DFT results

TiNb2Ir5 (Pbam, No. 55); r2SCAN; calculated band gap: 0.00 eV